{"compound": "gas-phase reaction As(OEt)3 → AsH(OEt)2 + MeCHO", "method": "transition-state theory on ωB97M-V//PBE0-D3(BJ)", "remark": "not checked against measurements", "lg(k∞/s⁻¹) at T = 200 °C": -11.1, "lg(k∞/s⁻¹) at T = 300 °C": -6.9, "lg(k∞/s⁻¹) at T = 400 °C": -4.0}
{"compound": "pseudomorphic W on bare WC(0001), ending in W", "system": "θ = 3 ML", "method": "r²SCAN+rVV10", "surface work function [eV]": 4.71, "nearest-neighbour distance between first-layer atoms and substrate W atoms [Å]": 2.71, "net atomic charge from Bader analysis, per first-layer atom [e]": -0.04, "top-layer spin magnetic moment per atom (Hirshfeld, absolute value) [μ_B]": 0.00, "surface d-band center vs. EF, top layer [eV]": 0.03}
{"compound": "Ga-Zn-O in the amorphous phase (Ga:Zn at. ratio 2:1)", "system": "O atom (bonded to 3 Ga; to 4 Ga without the defect; 3.75 Å from the defect) at an O vacancy holding two H (charge 0; as two H on metals; the missing O was bonded to 3 Ga; nearest metals Ga at 1.6 Å, Ga at 2.2 Å, Ga at 3.1 Å, Zn at 3.2 Å and Ga at 3.3 Å)", "method": "HSE06 on r²SCAN geometries", "remark": "such values missed their lab check; a learned potential made the glass", "¹⁷O quadrupole coupling constant (C_Q) [MHz]": 4.75}
{"compound": "a-InGaZnO4 cooled at a rate of 3 × 10¹² K/s", "system": "In atom (neighbours O at 2.05, 2.11, 2.13, 2.17, 2.42 and 2.43 Å; nearest metal Ga at 3.10 Å; 5.82 Å from the defect) at an O vacancy holding one H (charge 0; as H on metal; the missing O was bonded to 2 In, 1 Ga and 1 Zn; nearest metals Zn at 1.9 Å, Ga at 1.9 Å, In at 2.0 Å, In at 2.4 Å and Zn at 3.2 Å)", "method": "HSE06 on r²SCAN geometries", "remark": "a learned potential made the glass; it may ionize in a larger cell; this form is never the stable one in HSE06", "s-projected atomic spin population (PAW sphere) [electrons]": 0.002, "p-electron spin moment of the atom within its PAW sphere [electrons]": 0.002, "d-orbital spin population in the atom's PAW sphere [electrons]": 0.001}
{"compound": "hydroxylated α-cristobalite SiO2(101) (single silanols, 4.9 OH/nm²)", "system": "surface O atom (bonded to Si, and to B of the adsorbate; 0.3 Å below the adsorbate-free surface's top heavy atom) beside the adsorbed product of the step O-BCl2* + NH3 → O-BCl(NH2)* + HCl (earlier: BCl3 binds at O-H and loses Cl as HCl), adsorbate coverage of 0.61 per nm²", "method": "PBEsol ΔSCF on r²SCAN+rVV10 geometries", "remark": "its lab check passed, but had no case like this; the product may have lower forms", "O 1s core-electron binding energy (CEBE) from the adsorbate-free substrate's vacuum level on a scale anchored to one measured line [eV]": 538.36, "O 1s chemical shift referenced to the substrate's own O 1s line [eV]": 0.42}
{"compound": "amorphous SiO2 on rutile SnO2(101)", "system": "O atom (bonded to 1 Si at 1.63 Å and 1 Sn at 1.94 Å with an angle of 114°; at the interface) in a stack", "method": "HSE06", "remark": "one small model of the interface", "q_O (IAO, ground state) [e]": -0.89}
{"compound": "the gas-phase reaction Ag(dmap) → Ag + dmap", "system": "dmap: 1-dimethylamino-2-propoxo", "method": "PBE0-D3(BJ)", "remark": "not checked against measurements", "enthalpy of bond dissociation at 298 K [kJ/mol]": 186.9, "molar reaction entropy Δ_rS_m at 298 K and 1 bar [J/(mol K)]": 137}
{"compound": "amorphous phase of In-Ga-Zn-O with 1:3:2 cation stoichiometry", "system": "O atom (bonded to 2 Ga and 1 Zn; 2.50 Å from the defect) at an O vacancy holding two H (charge 0; as two H on metals; the missing O was bonded to 2 Ga and 1 Zn; nearest metals Ga at 1.9 Å, Ga at 2.0 Å, Zn at 2.2 Å, Ga at 3.1 Å and Ga at 3.2 Å)", "method": "r2SCAN", "remark": "not checked against measurements; a learned potential made the glass; with the core hole its sign may differ", "initial-state O 1s core-level shift (CLS) from the mean O binding energy in the defect-free film [eV]": 0.42, "change in the atom's initial-state O 1s binding energy on introducing the defect [eV]": -0.03}